Computed values

Crystal & Space group & Case & Method & Remark & Result & lab value \\
\hline
ZrPd$_{3}$Si$_{2}$ & No. 191 & - & BEEF-vdW & - & softest optical mode frequency at q = 0 (negative if unstable) -46.94 cm^-1 & - \\
Ba$_{3}$Mg$_{2}$Cu$_{2}$P$_{4}$ & No. 164 & - & HSE06 & - & calculated band gap 0.83 eV & - \\
Ga$_{5}$AsSb$_{4}$ & No. 8 & in the In$_{5}$AsSb$_{4}$ lattice & HISS+SOC & doubtful: so small a gap may close between the k-points & calculated band gap 0.04 eV & unstrained GaAs0.2Sb0.8 (alloy, F-43m): band gap = 0.68 eV (polycrystal, 300 K, optical) \\
LaNiCuSi$_{2}$ & No. 119 & - & r²SCAN & - & D(E) averaged from about 0.2 eV below to about 0.2 eV above E$_{F}$ 0.422 states/eV per atom; intraband plasma frequency ω$_{p}$ (isotropic average) 5.151 eV; ħω_p,ab 4.759 eV; unscreened plasma frequency along c 5.856 eV; bulk resistivity × MFP, directional mean 12.15 10⁻¹⁶ Ω m²; basal-plane ρλ 14.04 10⁻¹⁶ Ω m² & - \\
BaSrMo2O8 & Pm & +1.6% biaxial strain in the (100) plane & PBEsol & - & ΔE vs. the undeformed cell 1.241 meV atom⁻¹; average in-plane normal stress (+ tensile, − compressive) 0.783 GPa & - \\
CsLiPdO$_{2}$ & No. 12 & - & PBEsol & - & formation enthalpy -1.13 eV atom⁻¹ & - \\
In$_{3}$P$_{2}$N & No. 44 & - & r²SCAN & - & mean atomic volume 21.9 A^3/atom & - \\
Cs2MgI2Cl2 & I4/mmm & - & HSE06 & - & calculated band gap 4.48 eV & - \\
Ba$_{6}$Sr$_{2}$CaZn$_{3}$ & No. 35 & - & r²SCAN & - & formation enthalpy -0.07 eV atom⁻¹ & - \\
ScGaS$_{3}$ & No. 11 & - & r2SCAN+D3(BJ) & - & largest normal-mode wavenumber at the simulation cell's Brillouin-zone center 410.2 cm^-1 & - \\
ScPt$_{2}$In & No. 194 & - & LDA & doubtful: it includes the strain energy of another functional's geometry & formation enthalpy -0.87 eV atom⁻¹ & - \\
Sn$_{3}$PbSi & No. 160 & in the Sn$_{3}$GeSi lattice & r²SCAN & - & D(E) averaged from about 0.2 eV below to about 0.2 eV above E$_{F}$ 0.067 states/eV per atom & - \\
La3CoAl3Si2 & P-62m & - & PBEsol & without LO-TO splitting & ω$_{max}$(Γ) 304 cm^-1 & - \\
CdLu$_{2}$SiO$_{6}$ & No. 148 & - & sX-LDA & - & calculated band gap 4.63 eV & - \\
MgFePt2 & P4/mmm & +1% biaxial strain in the (001) plane, other dimensions held & r2SCAN+SOC & - & net magnetization 0.95 μB per atom & - \\
TaTi3CN3 & P4mm & - & PET-OMat-S (machine-learned potential) & - & isotropic shear modulus μ (Hill approximation) 163.2 GPa; Young's modulus E in the Hill approximation 408.6 GPa; elastic stiffness coefficient c$_{11}$ 490.8 GPa; elastic stiffness coefficient c$_{12}$ 207.2 GPa; elastic stiffness coefficient c$_{13}$ 134.5 GPa; elastic stiffness coefficient c$_{33}$ 532.2 GPa & - \\
Ni4Ga3Ge & P4/mmm & - & r²SCAN & - & formation enthalpy -0.27 eV atom⁻¹ & - \\
CsGeSbI6 & P312 & at 3 GPa & LDA & - & mean atomic volume 38.7 A^3/atom & - \\
MgZn$_{2}$O$_{3}$ & No. 119 & +2% biaxial strain parallel to (001) & HSE06+BSE & - & RI at 589 nm (incl. excitons) 2.081 & - \\
K2CaMgAs2 & P-4m2 & - & PET-OMat-S (machine-learned potential) & - & softest optical mode frequency at q = 0 (negative if unstable) 70.71 cm^-1 & - \\
Ag$_{3}$H$_{2}$F & No. 71 & pressurized to 1.5 GPa & PBEsol & - & D(E) averaged from about 0.2 eV below to about 0.2 eV above E$_{F}$ 0.092 states/eV per atom & - \\
RbNaZn2Sb2 & P-3m1 & - & r2SCANh & - & mean atomic volume 29.3 A^3/atom & - \\
Rb$_{2}$Pd$_{3}$Se$_{4}$ & No. 69 & - & rev-vdW-DF2 & without LO-TO splitting & ω$_{max}$(Γ) 249 cm^-1 & - \\
SrCuLaSe3 & P21/m & - & PET-OMAD-S+D3(BJ) (machine-learned potential) & - & formation enthalpy -1.51 eV atom⁻¹ & - \\
Ga5Al2As4Sb3 & R3m & - & SevenNet-0 (machine-learned potential) & - & elastic stiffness coefficient c$_{44}$ 16.92 GPa; Hill-averaged Poisson ratio 0.322; Vickers hardness H$_{V}$ from an empirical formula 2.956 GPa; longitudinal wave velocity of the polycrystalline aggregate 3.936 km s⁻¹; shear sound speed (polycrystalline) 2.016 km s⁻¹; θ$_{D}$^el 226.1 K & - \\
epsilon-Bi2O3 & Pccn & +1.5% biaxial strain in the (100) plane & r²SCAN & - & ΔE vs. the undeformed cell 2.275 meV atom⁻¹; average in-plane normal stress (+ tensile, − compressive) 1.301 GPa & - \\
SiGeSb & P-3m1 & - & PBEsol & doubtful: it relaxed to a cell whose proportions differ from the given one's by over 8% & formation enthalpy 0.28 eV atom⁻¹ & - \\
Mg$_{2}$YCo$_{2}$ & No. 139 & - & r²SCAN & without LO-TO splitting & ω$_{max}$(Γ) 323 cm^-1 & - \\
IrCu$_{2}$Al$_{4}$ & No. 65 & - & OFR2 & - & mean atomic volume 14.2 A^3/atom & - \\
Hf$_{2}$S$_{2}$SeTe & No. 156 & - & rVV10 & - & D(E) averaged from about 0.2 eV below to about 0.2 eV above E$_{F}$ 0.253 states/eV per atom; isotropic shear modulus μ (Hill approximation) 21.50 GPa; Young's modulus E in the Hill approximation 53.37 GPa; elastic stiffness coefficient c$_{11}$ 103.6 GPa; elastic stiffness coefficient c$_{12}$ 20.06 GPa; elastic stiffness coefficient c$_{13}$ 11.97 GPa & - \\
LiZn$_{2}$GaS$_{4}$ & No. 121 & pressurized to 15 GPa & SOGGA & - & calculated smallest direct gap 2.917 eV & - \\
Ba$_{2}$LaTaO$_{6}$ & No. 148 & - & DD-RSH-CAM & - & calculated band gap 6.30 eV & - \\